First-principles data

Compound & Symmetry & Theory & Volume per atom [Å3/atom] \\
\hline
triclinic Al4GaInP6 & P1, No. 1 & DFT (PBEsol) & 21.1 \\